| Crystal | System | Theory | Remark | Ionisation energy (mean of both faces) [eV] | Electron affinity (mean of both faces) [eV] | Calculated band gap (counting any surface states) [eV] |
|---|---|---|---|---|---|---|
| freestanding HfO2 membrane with (110) faces and 8 cation layers, derived from the monoclinic P21/c polymorph | clean surface, 1×2 supercell | one-shot HSE06 on r2SCAN+rVV10 orbitals and geometries | not checked against measurements; the k-mesh can miss a band edge | 6.83 | 1.52 | 5.3 |